We ran SevenNet-l3i5 (machine-learned potential) on lanthanum molybdenum tungsten nitride (La$_2$MoWN$_6$) in #6 (remark: doubtful) and found that its bulk modulus is 116 GPa. We ran DFT (r2SCAN) on Be$_2$AsN$_3$ in #36 and found that its bulk modulus is 202 GPa. When TiSiC2 in P63mc is calculated with DFT (PBEsol), the bulk modulus is 187 GPa. When Mg6In2O in P4/mmm is calculated with MACE-MPA-0 (machine-learned potential), the bulk modulus is 45 GPa. We ran DFT (PBEsol) on InB$_3$N$_4$ in #215 and found that its bulk modulus is 278 GPa. We ran PET-MAD-S 1.6+D3(BJ) (machine-learned potential) on In$_2$Ga$_6$Se$_7$S in #156 and found that its bulk modulus is 34 GPa. When intermetallic PtCuZn$_4$ in #12 is calculated with PET-OMat-S (machine-learned potential), the bulk modulus is 116 GPa. We ran MACE-MPA-0 (machine-learned potential) on ordered Ta$_{1.5}$Nb$_{0.5}$W in #35 and found that its bulk modulus is 236 GPa. When intermetallic PtIr$_2$ in #164 is calculated with DFT (r2SCAN), the bulk modulus is 337 GPa. We ran DFT (r2SCAN) on V3Mo5 in Im-3m and found that its bulk modulus is 248 GPa. We ran PET-OMAD-S (machine-learned potential) on GaN (gallium nitride) in #136 and found that its bulk modulus is 169 GPa. Experimentally, GaN (hexagonal, P63mc) has a bulk modulus of 188 GPa. We ran DFT (PBEsol) on MgIn$_2$Te$_4$ (magnesium indium telluride) in #87 and found that its bulk modulus is 18 GPa.